Simulation summary

With DD-PBE0 on HSE06 geometries, we obtain for the C–Ba complex (CO–BaHf) in monoclinic HfO2 (P21/c) (charge +1, spin 1/2, on the O site with 3 Hf at a mean 2.08 Å, about C1 symmetry, nucleus: Hf with 7 O at 2.03 to 2.24 Å and 1 C at 2.46 Å, 2.46 Å from the atom with the most spin) (remark: this charge is never the stable one; the isotropic part lacks core polarization) an isotropic ¹⁷⁷Hf hyperfine coupling a of -13.6 MHz and an axial ¹⁷⁷Hf hyperfine coupling b (A∥ = a + 2b) of 2.20 MHz.